vdW-DF gives SnZnSeTe (space group P63mc) a softest optical mode frequency at q = 0 (negative if unstable) of 11.12 cm-1.